Se$_2$Ta [P$\bar{3}$, #147] / r²SCAN+rVV10 / modulus of rigidity 28 GPa / E 69 GPa
C$_6$HfMo$_3$Ti$_2$ [P6$_3$22, #182], Cu as a dilute alloying solute / r²SCAN / copper heat of solution 3.40 eV / E$_{sol}$(Cu) at the solubility limit 3.40 eV / ΔV$_{rel}$(Cu) -4.4 Å³ / excess of the dissolution enthalpy at saturation over its element-referenced value 0.00 eV
As$_3$CsIn$_2$Zn [P4$_2$/mmc, #131] / HSE / calculated band gap E$_g$ 0.5 eV
As$_2$HfO$_7$ [P2$_1$, #4] / an optimally tuned hybrid (PBE-based, with a spin-orbit correction) / calculated smallest vertical gap minus fundamental gap at the optimally tuned hybrid level 0.00 eV
Mg2GeSeBrCl3 [P3m1], S on Cl's site / r²SCAN+rVV10, against HSE06's band edges / dopant acceptor ionisation energy from the valence-band edge 0.67 eV / distance of the deepest charge transition level from the closer band edge 0.67 eV
(01$\bar{1}$5)-oriented Re$_3$VZr$_2$ surface [R$\bar{3}$m, #166] / r²SCAN / surface energy 3.0 J m⁻²
O$_{16}$Ti$_7$Zr [C2/m, #12] / HSE / calculated band gap E$_g$ 3.7 eV
PtSrTe [P2$_1$3, #198] / r²SCAN+rVV10 / magnetic moment per atom 0.0 μB per atom